Calculated properties

Formula & Space group & Functional & Magnetic moment per atom [μ_B/atom] \\
\hline
UFe2P2 & No. 139 & DFT-PBEsol & 0.07 \\